Simulation summary

1. Na3AlF6 [P21/c]: DFT-HSE06 calculated smallest direct gap 9.43 eV
2. La2Sn2O5 [P-1]: r2SCAN+rVV10 calculated smallest direct gap 2.59 eV
3. FeOsO4 [I41md]: r2SCAN+U calculated smallest direct gap 0.24 eV
4. Ba2TiSiP4 [Fddd]: DFT-r2SCAN calculated smallest direct gap 0.98 eV